Calculated properties

orthorhombic LaPt in #63 | r2SCAN | resistivity at 300 K (a): 19 μΩ cm | resistivity at 300 K (b): 25 μΩ cm | resistivity at 300 K (c): 14 μΩ cm
tetragonal Ti2Pt2GaSb in #122, 300 K | r2SCAN | lattice thermal conductivity (a): 16 W/(m K) | lattice thermal conductivity (b): 16 W/(m K) | lattice thermal conductivity (c): 15 W/(m K)
tetragonal MgBeSn2P4 in #82 | r2SCAN | formation energy: -0.3 eV/atom
monoclinic CuSc2B4O10 in #14 | r2SCAN (remark: without LO-TO splitting) | highest zone-center phonon frequency: 1114 cm-1